Simulation summary

hexagonal triiron aluminide (Fe3Al) [P63/mmc], at p = 12 GPa | revTPSS (remark: doubtful: it includes the strain energy of another functional's geometry) | enthalpy difference with respect to the Fm-3m structure 37.31 meV/atom